{"compound": "Ca4Au5In", "space_group": "P4/mmm", "method": "PET-MAD-S 1.6 (machine-learned potential)", "Hill-averaged shear modulus GH [GPa]": 20.64, "polycrystalline Young's modulus (Hill) [GPa]": 55.00, "C11 [GPa]": 76.84, "C12 [GPa]": 42.01, "C13 [GPa]": 43.12, "C33 [GPa]": 82.15}